Simulation summary

Calculations on the (001) surface of Ta4In (space group I4/m) (3.5 Å film) with r²SCAN (remark: doubtful) yield a N(E) within ~0.2 eV of E_F of 0.861 states/eV per atom. Calculations on the (001) surface of Ba2SnBi2 (space group Immm) (5.1 Å film) with r²SCAN yield a workfunction of 1.89 eV. Calculations on the (101) surface plane of ZrRb2Cl4Br2 (space group I4/m, No. 87) (6.0 Å film) with GAM yield a valence band maximum below the vacuum level of 6.73 eV. With LDA, we obtain for a neutral Sc vacancy (site 1 of 3) in Sc3ZrO6 (space group P21/m) (40-atom cell, from the pure elements) (remark: doubtful: it includes the strain energy of another functional's geometry) a formation enthalpy of 4.31 eV. With PBEsol, we obtain for V2IrC (space group R3m) a N(E) within ~0.2 eV of E_F of 0.586 states/eV per atom, an avg. Fermi velocity v_F of 3.052 10⁵ m/s, a shear modulus (VRH average) of 154.9 GPa, an E_Hill of 395.7 GPa, a c11 of 502.4 GPa and a c12 of 180.9 GPa. Calculations on a neutral nitrogen interstitial (N_i) in U2N2S (space group P-3m1, No. 164) (30-atom cell, from the pure elements) with PET-OMat-S (machine-learned potential) yield a formation enthalpy of 0.36 eV. With HSE12, we obtain for the (010) surface of Hf3Ti2C2N3 (space group Imm2) (4.5 Å film) a calculated band gap of 0.00 eV. Calculations on Ca substituting for La (7-fold site) in La5YO9 (space group P31m) (1 in 10) with r²SCAN yield a calculated largest gap near E_F of 4.338 eV and a calculated E_gap (HOMO-LUMO) of 0.000 eV. Calculations on Sr3Pd3GaSn2 (space group Amm2) with HSE06 (remark: doubtful) yield a N(E) within ~0.4 eV of E_F of 0.336 states/eV per atom and a mixing energy relative to SrPdGa and SrPdSn in the P-62m structure of -0.452 meV/atom. With PBEsol, we obtain for a niobium-on-vanadium substitution (Nb_V) in NiPtMoV (space group Pmmm, No. 47) (1 in 8) a N(E) within ~0.4 eV of E_F of 0.859 states/eV per atom. With r2SCAN+rVV10, we obtain for a cobalt-on-palladium substitution (Co_Pd) (12-fold site) in HgPd5As (space group P4/mmm, No. 123) (1 in 20) an energy of substitution of 0.92 eV. With DD-r2SCANH, we obtain for a platinum-on-gallium substitution (Pt_Ga) in zinc-blende GaN (1 in 27) a calculated largest gap near E_F of 2.124 eV, a calculated E_gap (HOMO-LUMO) of 2.124 eV, a net spin magnetic moment per cell of 3 μB and a maximum spin magnetic moment on a single atom of 1.216 μB. As measured, undoped GaN (β, F-43m) has a band gap of 3.23 eV (300 K, direct). With r²SCAN, we obtain for O substituting for C in Nb3Al2C (space group P4132) (1 in 4) an a of 7.076 angstrom, a mean dopant-site bond length (CN = 6) of 2.225 angstrom and a relative change in volume per atom of -0.660 %. With HSE06, we obtain for Zn4HgCdMg2Te8 (space group Amm2, No. 38) a formation energy of -0.66 eV atom⁻¹. With HSE06, we obtain for Ga2InB2Sb5 (space group R3m, No. 160) (remark: doubtful) a calculated band gap of 0.20 eV. With PBEsol, we obtain for the (001) surface of Y2GeSb (space group Cmcm) (4.1 Å film) a valence band maximum below the vacuum level of 3.48 eV.